Simulation summary

At the r2SCAN meta-GGA level, the (100) surface plane of tetragonal AuCo₂Zr₂ (P4/mbm) (10.4 Å film) shows an average nearest-neighbor distance ⟨dNN⟩ of 2.560 Å, a slab thickness between the outermost nuclei of 8.950 Å and a minimum nearest-neighbour distance of 2.484 Å.
According to HSE06 hybrid DFT, the (010) surface plane of monoclinic HfPbO₃ (P2₁/m) (10.3 Å film) has an average nearest-neighbor distance ⟨dNN⟩ of 2.107 Å, a slab thickness between the outermost nuclei of 9.265 Å and a minimum nearest-neighbour distance of 1.950 Å.
According to r2SCAN meta-GGA, the (010) surface plane of monoclinic TaSiC₂ (Cm) (6.5 Å film) has an average nearest-neighbor distance ⟨dNN⟩ of 1.878 Å, a slab thickness between the outermost nuclei of 5.099 Å and a minimum nearest-neighbour distance of 1.778 Å.
According to rev-vdW-DF2, a sheet of Ge2SSe (P21/c) (2 layers) has an average nearest-neighbor distance ⟨dNN⟩ of 2.475 Å, a vertical distance between the top and bottom atoms of 8.033 Å and an average layer spacing d_avg of 5.395 Å.
According to r2SCAN meta-GGA, the (001) surface plane of orthorhombic Au₅Pd₄ (Immm) (11.9 Å film) has an average nearest-neighbor distance ⟨dNN⟩ of 2.806 Å, a slab thickness between the outermost nuclei of 10.11 Å and a minimum nearest-neighbour distance of 2.793 Å.
At the r2SCAN meta-GGA level, the (112̄0) surface plane of trigonal SnPb₂SSe₂ (P3̄m1) (6.3 Å film) shows an average nearest-neighbor distance ⟨dNN⟩ of 2.815 Å, a slab thickness between the outermost nuclei of 4.072 Å and a minimum nearest-neighbour distance of 2.737 Å.
According to r2SCAN meta-GGA, the (001) surface plane of tetragonal Ni₄TiP₂ (P4₂/mnm) (8.8 Å film) has an average nearest-neighbor distance ⟨dNN⟩ of 2.248 Å, a slab thickness between the outermost nuclei of 7.183 Å and a minimum nearest-neighbour distance of 2.177 Å.
According to r2SCAN meta-GGA, the (10-10) surface of Pd2NiAu (R-3m) (4.8 Å film) has an average nearest-neighbor distance ⟨dNN⟩ of 2.521 Å, a slab thickness between the outermost nuclei of 4.289 Å and a minimum nearest-neighbour distance of 2.362 Å.